Calculated properties

Within MACE-MPA-0 (machine-learned potential), SnCd₂S₂Se in I4mm, no. 107 is found to have a polycrystalline shear modulus in the Voigt-Reuss-Hill approximation of 21.62 GPa, a Hill Young's modulus E_H of 57.13 GPa, a c11 of 88.00 GPa, a c12 of 47.23 GPa, a c13 of 35.54 GPa and a c33 of 71.80 GPa.

TiCo₂Si₆ in P3̄m1, no. 164 was studied in PET-OMat-S (machine-learned potential), where its polycrystalline shear modulus in the Voigt-Reuss-Hill approximation equals 63.05 GPa, its Hill Young's modulus E_H equals 164.4 GPa, its c11 equals 205.3 GPa, its c12 equals 121.3 GPa, its c13 equals 88.64 GPa and its c33 equals 250.2 GPa.

Fe₂Pd₈Ir in C2/m, no. 12 was studied in MACE-MPA-0 (machine-learned potential), where its polycrystalline shear modulus in the Voigt-Reuss-Hill approximation equals 68.75 GPa, its Hill Young's modulus E_H equals 182.7 GPa, its Poisson's ratio (Voigt–Reuss–Hill average) equals 0.329, its longitudinal wave velocity of the polycrystalline aggregate equals 4.784 km/s, its polycrystalline shear wave velocity equals 2.415 km/s and its elastic-constant Debye temperature T_D equals 328.4 K.

Ni₂SnSb in Amm2, no. 38 was studied in PET-OMat-S (machine-learned potential), where its polycrystalline shear modulus in the Voigt-Reuss-Hill approximation equals 38.54 GPa, its Hill Young's modulus E_H equals 103.3 GPa, its highest Γ-point phonon frequency of the simulation cell equals 212.2 cm⁻¹, its Poisson's ratio (Voigt–Reuss–Hill average) equals 0.340, its longitudinal wave velocity of the polycrystalline aggregate equals 4.236 km/s and its polycrystalline shear wave velocity equals 2.088 km/s.